compound; system; functional; remark; lg(k_upper / s⁻¹) at 300 °C, 100 Pa of N2
gas-phase reaction Al(C2H5)2(EtCp) → Al(C2H5)2 + EtCp; -; a collision-limit estimate on r²SCAN-D4//PBE0-D3(BJ) with Lindemann falloff; not checked against measurements; -7.6
gas-phase reaction SiI(CH3)3 → Si(CH3)3 + I; -; a collision-limit estimate on CCSD(T)//PBE0-D3(BJ) with Lindemann falloff; not checked against measurements; -14.1
gas-phase reaction Ta((CH3)3CN)(N(CH3)2)3 → Ta(N(CH3)2)3 + (CH3)3CN; -; a collision-limit estimate on CCSD(T)//PBE0-D3(BJ) with Lindemann falloff; "not checked against measurements; a species has a lower, rearranged form; the products need a change of spin"; -34.5
gas-phase reaction CH3CH(CH3)NCHCHNC(CH2)CH3 → CH3CHNCHCHNC(CH2)CH3 + CH3; -; a collision-limit estimate on CCSD(T)//PBE0-D3(BJ) with Lindemann falloff; not checked against measurements; -8.4
the gas-phase reaction Al(N(CH3)2)2(EtCp) → Al(cyclo[C(CH2CH2)CHCHCHCH])(N(CH3)2) + HN(CH3)2; -; transition-state theory on PBE0-D3(BJ) with Lindemann falloff; "the same calculation in ωB97M-V missed its lab check on main-group rates; a bond opens before this saddle, over an unknown barrier"; -0.4
gas-phase reaction cyclo[C(CH2CH3)(SiCl3)CHCHCHCH] → EtCp + SiCl3; -; a collision-limit estimate on r²SCAN-D4//PBE0-D3(BJ) with Lindemann falloff; not checked against measurements; -3.7
gas-phase reaction Al(C2H5)2(dmap) → Al(C2H5)2 + dmap; dmap: 1-dimethylamino-2-propoxide; a collision-limit estimate on CCSD(T)//PBE0-D3(BJ) with Lindemann falloff; not checked against measurements; -32.2
gas-phase reaction SiBr2I2 → SiBr2I + I; -; a collision-limit estimate on CCSD(T)//PBE0-D3(BJ) with Lindemann falloff; not checked against measurements; -10.0
gas-phase reaction CHCCHO → CHCCO + H; -; a collision-limit estimate on PBE0-D3(BJ) with Lindemann falloff; not checked against measurements; -15.6
the gas-phase reaction SiH3OCH(CH2N(CH3)2)(CH3) → SiH3OCH(CH2NCH3)(CH3) + CH3; -; a collision-limit estimate on CCSD(T)//PBE0-D3(BJ) with Lindemann falloff; not checked against measurements; -10.1
gas-phase reaction Rh(EtCp)(CO)2 → Rh(EtCp)(CO) + CO; -; a collision-limit estimate on r²SCAN-D4//PBE0-D3(BJ) with Lindemann falloff; "not checked against measurements; the program warned about an electronic state; a ground state's spin is unsure"; -4.5
gas-phase reaction Al(CH3CH(CH2)CH3)2(CH3) → Al(CH3CH(CH2)CH3)(CH3CHCH2)(CH3) + CH3; -; a collision-limit estimate on ωB97M-V//PBE0-D3(BJ) with Lindemann falloff; not checked against measurements; -10.2
gas-phase reaction Rh(cod)Cp → Rh(cyclo[CH2CH2CHCHCH2CHCHCH])Cp + H; cod: 1,5-cyclooctadiene; a collision-limit estimate on CCSD(T)//PBE0-D3(BJ) with Lindemann falloff; not checked against measurements; -17.0
gas-phase reaction CH3CH2CHCH2 → CH3CHCHCH2 + H; -; a collision-limit estimate on PBE0-D3(BJ) with Lindemann falloff; not checked against measurements; -13.1
gas-phase reaction AlH2Cl → AlHCl + H; -; a collision-limit estimate on r²SCAN-D4//PBE0-D3(BJ) with Lindemann falloff; not checked against measurements; -18.2
gas-phase reaction HN(CH3)2 → CH3NH + CH3; -; a collision-limit estimate on CCSD(T)//PBE0-D3(BJ) with Lindemann falloff; not checked against measurements; -12.1
the gas-phase reaction F2 → 2 F; -; a collision-limit estimate on ωB97M(2)//PBE0-D3(BJ) with Lindemann falloff; not checked against measurements; -6.2
gas-phase reaction TiCpCl3 → TiCl3 + Cp; -; a collision-limit estimate on PBE0-D3(BJ) with Lindemann falloff; not checked against measurements; -7.9
the gas-phase reaction Al(acac)(CH3)2 → Al(CH3)2 + acac; acac: acetylacetonate; a collision-limit estimate on ωB97M(2)//PBE0-D3(BJ) with Lindemann falloff; not checked against measurements; -31.7
gas-phase reaction AlH2(Me-amd) → AlH(Me-amd) + H; Me-amd: N,N'-dimethylacetamidinate; a collision-limit estimate on ωB97M(2)//PBE0-D3(BJ) with Lindemann falloff; not checked against measurements; -16.5
the gas-phase reaction CF3CHCHC(CF3)O → CF2CHCHC(CF3)O + F; -; a collision-limit estimate on r²SCAN-D4//PBE0-D3(BJ) with Lindemann falloff; not checked against measurements; -19.6
gas-phase reaction SiI3OC(CH3)(CHC(CH3)(O)) → SiI2OC(CH3)(CHC(CH3)(O)) + I; -; a collision-limit estimate on r²SCAN-D4//PBE0-D3(BJ) with Lindemann falloff; not checked against measurements; 4.8
the gas-phase reaction Al(C2H5)I2 → AlI2 + C2H5; -; a collision-limit estimate on ωB97M(2)//PBE0-D3(BJ) with Lindemann falloff; not checked against measurements; -9.6
gas-phase reaction Al(CH3CH(CH2)CH3)F2 → AlF2 + CH3CH(CH2)CH3; -; a collision-limit estimate on ωB97M-V//PBE0-D3(BJ) with Lindemann falloff; not checked against measurements; -12.2